First-principles data

Task: estimate the HSE06 result for B-site Ti (Ti_B) in cubic boron nitride (charge -1, spin 1, about Td symmetry, nucleus: B with 4 N at 1.56 to 1.57 Å, 4.42 Å from the atom with the most spin, mean of 24 alike) (remark: in a test radical the isotropic part was over 25% off the all-electron value).
Answer: ¹¹B isotropic HFCC 0.24 MHz and A_dip(¹¹B) (A∥ = A_iso + 2A_dip) 0.27 MHz

Task: estimate the harmonic transition-state theory on rev-vdW-DF2 result for the reaction CH3OH* → CH3O* + H* on Ru(10-15) precovered with 2.4 Me-amd per nm² (1.69 nm² cell, Me-amd: N,N'-dimethylacetamidinate) (remark: this method missed its lab check on clean surfaces' barriers).
Answer: log10 of the forward rate coefficient in s⁻¹ at 200 °C 8.5, log10 of the forward rate coefficient in s⁻¹ at 300 °C 9.3, log10 of the forward rate coefficient in s⁻¹ at 400 °C 9.9 and common logarithm of the rate constant of the back reaction in s⁻¹ per site, at 300 °C and unit coverages 3.6